Calculated properties

[PBEsol] Sc2Zr3Ni2 (C2/m), (110)-oriented surface, thickness t = 9.3 Å: γ_surf = 1.8 J/m2
[HSE06] Sr5Si2As (I4/mcm), neutral strontium vacancy (V_Sr) (8-fold site), cell size N_atoms = 32: average DOS within approximately ±0.4 eV of the Fermi level = 0.291 states/eV per atom